crystal	symmetry	system	experiment	method	remark	result
strontium magnesium copper silicide (SrMgCu2Si2)	P-3m1, trigonal	silver dopant on a magnesium site, 1 out of 4	-	PET-OMAD-S (machine-learned potential)	-	substitution energy 0.65 eV
InGa3Te2Se2	P3m1, trigonal	neutral indium on the selenium site (site 3 of 4), cell size N_atoms = 48	-	r2SCAN+D4	-	total spin moment per cell 1 Bohr magnetons; largest local magnetic moment (spin contribution) 0.123 Bohr magnetons
CaGaAl2	-	(001) film, about 11 Å thick (on the ordered crystal's own axes), with Sn for the outermost Al	-	r2SCAN	doubtful	density of states N(E) averaged over approximately EF ± 0.2 eV 0.335 states/eV per atom
Zr5MoRh4 intermetallic	P4/mmm, tetragonal	(110) slab, d_slab = 9.3 Å	-	LDA	doubtful	density of states N(E) averaged over approximately EF ± 0.2 eV 0.845 states/eV per atom
cesium sodium carbide (CsNaC2)	Pbcm, orthorhombic	neutral sodium vacancy, cell size N_atoms = 32	-	PBEsol	-	total spin moment per cell 1 Bohr magnetons; largest local magnetic moment (spin contribution) 0.037 Bohr magnetons
gallium aluminum arsenide (Ga5Al3As8)	P-4m2, tetragonal	-	-	r2SCAN+rVV10	-	calculated maximum gap around the Fermi energy 1.447 eV; calculated energy of the lowest unoccupied state relative to the highest occupied state 1.447 eV
Y2Cr2CSi2	C2/m, monoclinic	antimony dopant on a silicon site, 1 out of 8	-	r2SCAN	-	substitution energy 0.72 eV
PtAgBi2 intermetallic	P-3m1, trigonal	(11-20) slab, d_slab = 8.9 Å	-	r2SCAN	-	surface energy σ 0.67 J/m2
Sn3S4Se2	P3m1, trigonal	antimony dopant on a selenium site (site 1 of 2), 12.5% Sb-doped	-	rVV10	doubtful	total spin moment per cell 0.266 Bohr magnetons; largest local magnetic moment (spin contribution) 0.040 Bohr magnetons
CsYMnBr6	P312	-	-	r2SCAN+rVV10	doubtful	harmonic mean of the directional hole effective masses 3.908 m_e
ZrSn3S5BrTe2	P1	middle pair	-	HSE06	doubtful: it includes the strain energy of another functional's geometry	energy change ΔE on forming the pair from isolated defects -0.336 eV
Zn2OS	I-42d	(110) surface, 5.2 Å film	ZnO0.5S0.5 (alloy): band gap 2.6 eV (films by pulsed laser deposition and ALD)	HSE12	-	calculated band gap 3.52 eV